Computed values

According to HSE06 hybrid DFT, BO3Tm (space group Ama2) (remark: 4f levels left out) has a calculated min. direct gap of 7.17 eV and a calculated E_g (with SOC) of 6.40 eV.
According to r2SCAN+rVV10, Cd2MgS4Zn (space group I-4) has a κ_L along a at 300 K (BTE, r2SCAN) of 8.24 W m-1 K-1, a κ_lat,b (300 K, BTE, r2SCAN) of 8.24 W m-1 K-1, a lattice thermal conductivity κ_L in the c direction at 300 K from the phonon BTE with the r2SCAN functional of 7.70 W m-1 K-1, a phonon mean free path at 50% cumulative lattice thermal conductivity at 300 K (BTE, r2SCAN) of 197.0 nm, an isotope-pure κ_ph at T = 300 K, averaged over directions (BTE, r2SCAN) of 8.26 W m-1 K-1 and a r2SCAN BTE 4ph share of heat-carrying phonon scattering at T = 300 K of 17.0 %.
At the r2SCAN meta-GGA level, Au7K3 (space group Cmmm) shows a shear modulus of elasticity of 15 GPa and a Young's modulus E of 42 GPa.
According to r2SCAN+rVV10, BNaS2 (space group R-3c) has a shear modulus of elasticity of 8 GPa and a Young's modulus E of 21 GPa.
According to HSE06 hybrid DFT, MgMnO3 ilmenite has a calculated E_gap of 4.22 eV.
At the r2SCAN meta-GGA level, CrB-type YSi (space group Cmcm) shows a crystal density of 4.47 g/cm3, an energy above the lowest-energy combination of other phases of -77 meV atom⁻¹, a crystal binding energy relative to isolated atoms of 5.29 eV per atom and a DOS at E_F of 0.48 per eV per atom. In the lab, it shows a density of 4.53 g/cm³ (X-ray).
At the r2SCAN meta-GGA level, ordered Hf0.25Ti0.75N (space group Cmmm) shows a magnetic moment per atom of 0.00 μB/atom.
At the r2SCAN meta-GGA level, a (100)-oriented surface of Nb2O13Se4 (space group Pc) (remark: may be polar) shows a surface formation energy of 1.00 J/m^2.
According to Boltzmann equation in the hybrid HSE06, Co2S4Zn (space group Fd-3m) (temperature: 300) has a HSE06-BTE ⟨κ_l⟩ at 300 K of 30.76 W m-1 K-1, a κ_L along the lowest-κ direction at 300 K (HSE06, BTE) of 30.76 W m-1 K-1, a HSE06 Boltzmann-transport lattice thermal conductivity anisotropy (highest/lowest direction) at 300 K of 1.00, a HSE06 mean relative line width of the phonon modes at 300 K from the Peierls-Boltzmann equation of 0.46 % and a coherence (tunnelling) conductivity normalised to total κ_L at 300 K (HSE06 + BTE) of 1.09 %.
According to r2SCAN meta-GGA, the (013) surface of NbCoSi (space group Pnma) (no spin) has a surface formation energy of 2.84 J/m^2.
According to optB86b-vdW, BrTb (space group R-3m) has an average volume per atom of 30.1 Å^3/atom.
At the r2SCAN meta-GGA level, Ti2IrGa3 (space group P63/mmc) shows a shear modulus of elasticity of 90 GPa and a Young's modulus E of 227 GPa.